DFT results

monoclinic ZrO2, substitutional tellurium on the oxygen site, charge +2, on the O site with 3 Zr at 2.05 to 2.16 Å, atom: O with 3 Zr at 2.14 to 2.30 Å and 1 Te at 2.20 Å, 2.2 Å from the defect by HSE06 ΔSCF on r²SCAN geometries (remark: such values missed their lab check) → core-level O 1s binding-energy shift (relative to the same site in the perfect crystal) 0.75 eV, core-level O 1s binding-energy shift (relative to the mean over O's sites in the perfect crystal) 0.50 eV
α-Al2O3, substitutional calcium on the aluminum site adjacent to substitutional lanthanum on the aluminum site, energetically preferred configuration in each charge state by r²SCAN (remark: the supercell may bias an open shell's anisotropy; not checked against measurements) → slope of the formation energy with tensile biaxial strain in the (001) plane (charge 0) -938 meV/%, slope of the formation energy with tensile strain under uniaxial stress along [100] (charge 0, minimum over orientations) -370 meV/%, slope of the formation energy with tensile strain under uniaxial stress along [100] (charge 0, maximum over orientations) -306 meV/%
tetragonal SrTiO3 (space group I4/mcm), vacancy of Ti, net spin 1 μB at charge -1 and 0 μB at charge -2, in a metastable form at charge -2 by DD-r²SCAN (remark: one charge is never the lowest (negative U); depends on the cell's size; may include a distortion of the host itself; such values missed their lab check) → vertical emission energy if radiative (electron capture at charge -1) 0.23 eV, vertical photoionization energy (electron release from charge -2) 3.20 eV, vertical emission energy if radiative (hole capture at charge -2) 0.55 eV, vertical photoionization energy (hole release from charge -1) 3.52 eV
an N vacancy with added H near the interface of SiO2 on GaN(1-100), 0.5 Å into the GaN from interface 1 by HSE (remark: one site in one model; the defect moves or rebonds away from this site; includes a wider rearrangement of the stack; its depth differs with its charge; not checked against measurements) → binding energy (positive if bound) relative to a free H atom (Fermi level at mid-gap of GaN) 2.64 eV
a-In2O3, O atom (bonded to 4 In; 3.26 Å from the defect) at an O vacancy (charge +2; the missing O was bonded to 3 In; nearest metals In at 2.1 Å, In at 2.2 Å, In at 2.5 Å, In at 3.4 Å and In at 3.8 Å) by LAK on r²SCAN geometries (remark: such values missed their lab check; a learned potential made the glass) → quadrupole coupling C_Q of ¹⁷O -2.28 MHz
interstitial O near the interface of amorphous ZrO2 on amorphous Al2O3, 5.1 Å into the amorphous Al2O3 from interface 2, bonded to 2 O at charge +2, bonded to 3 Al at charge -2 by r²SCAN (remark: one site in one model; a metastable level in HSE06; the glass itself may hold the carrier; its depth differs with its charge; the same calculation in HSE06 missed its lab check) → transition level above valence band of amorphous ZrO2 (+2/+1) 0.44 eV
conversion of adsorbed Hf(NH2)Br2 to adsorbed Hf(HBr)(NH)Br on the Hf/N-terminated HfN(100) surface by harmonic transition-state theory on r²SCAN+rVV10//rev-vdW-DF2 (remark: the same calculation in rev-vdW-DF2 missed its lab check on barriers; the path's real top is probably higher; probably too high; only an estimate, as no saddle converged) → log10 of the forward rate constant in s⁻¹ (200 °C) -10.6, log10 of the forward rate constant in s⁻¹ (300 °C) -6.2, log10 of the forward rate constant in s⁻¹ (400 °C) -3.0, log10 of the backward rate constant in s⁻¹ (300 °C) 13.0
InGaZnO4 (space group P2/m), substitutional tungsten on the indium site adjacent to a gallium monovacancy, ordered cation arrangement, at the In site with 6 O nearest neighbours, mean distance 2.19 Å, net magnetization 2 μB in charge state +2 and 1 μB in charge state +1 by HISS (remark: such barriers missed their lab check, and real ones can be far lower) → Marcus capture barrier (electron capture at charge +2) 0.43 eV, Marcus capture barrier (hole capture at charge +1) 0.00 eV
4H-SiC (space group P63mc), As on Si's site next to interstitial C, in its lowest form at each charge by DD-r²SCAN (remark: not checked against measurements) → lowest principal value of the elastic dipole (positive if it expands the crystal) (charge -1, Fermi level at the valence band top) 10.1 eV, middle principal value of the elastic dipole (positive if it expands the crystal) (charge -1, Fermi level at the valence band top) 14.0 eV, highest principal value of the elastic dipole (positive if it expands the crystal) (charge -1, Fermi level at the valence band top) 39.4 eV
amorphous ternary oxide containing indium and zinc in a mole ratio of 1 to 2, In atom (neighbours O at 2.08, 2.12, 2.14 and 2.18 Å; H at 1.87 Å; nearest metal In at 3.10 Å; 1.87 Å from the defect) at an O vacancy holding two H (charge +2; as one H on metal and a hydroxyl; the missing O was bonded to 2 In and 2 Zn; nearest metals In at 2.1 Å, Zn at 2.1 Å, Zn at 2.4 Å, In at 2.8 Å and Zn at 3.0 Å) by LAK ΔSCF on r²SCAN geometries (remark: not checked against measurements; a learned potential made the glass; without the cell's charged background, about 0.2 eV higher per unit of positive charge) → core-level In 3d binding-energy shift (relative to its element's mean in the defect-free film) -0.04 eV
bare (0001) β-Si3N4, N atom (bonded to 2 C and Hf, and to Si of the surface; one of 2 alike) of intact adsorbed HfCp(NMe2)3, θ = 0.67 nm⁻² by PBEsol ΔSCF on r²SCAN+rVV10 geometries (remark: not checked against measurements; the surface is metastable, as it has a lower form; partly dissociated, with a bond stretched by over 18%; at best metastable, as a reacted form is lower) → core-level N 1s binding-energy shift (relative to N bonded to 2 C and Hf in gaseous HfCp(NMe2)3, a mean over 3 such atoms) 1.83 eV
OH- and H-passivated Si(100)-2×1 (one of each per dimer, OH lining one side of the row and H the other), surface O atom (bonded to H and Si, and to Al of the adsorbate; donating an H bond to O; level with the adsorbate-free surface's top heavy atom) beside intact adsorbed Al(NMe2)3, θ = 0.85 nm⁻² by r²SCAN on r²SCAN+rVV10 geometries (remark: the surface is metastable, as it has a lower form; at best metastable, as a reacted form is lower) → Bader charge of O (ground state) -1.62 e, Bader charge of O (with the core hole, counting its charge) -1.02 e